Computed values

CoNi3Ge2Si2 [Pm], +0.5% [001] uniaxial strain by r²SCAN → average DOS within approximately ±0.2 eV of the Fermi level 0.285 states/eV per atom